First-principles data

Li2SnN2 (P-3m1, no. 164), shear strain of +3.38% between the [0001] and [1-100] directions by GW (G₀W₀@PBEsol) => calculated lowest direct band-gap energy E_dir 3.179 eV
GeS2 (P6222) by HSE06@PBE => calculated lowest direct band-gap energy E_dir 1.956 eV